{"compound": "SiO2/Si(001) structure after nitridation", "system": "Si atom (bonded to 1 O at 1.69 Å, 1 N at 1.75 Å and 2 Si at 2.33 to 2.36 Å; bonded to the added O; 1.2 Å into the Si from the interface) at a regular Si-Si bond with added H and OH (charge 0; 1.0 Å into the Si from the interface) in a stack", "method": "r2SCAN ΔSCF on HSE06 geometries", "remark": "atoms' shifts narrowly missed their lab check; one small model of the interface; the frozen core made Si's shifts 12% too large in test molecules", "ΔEB(Si 2p) referenced to the mean EB inside the Si without the defect [eV]": 1.54}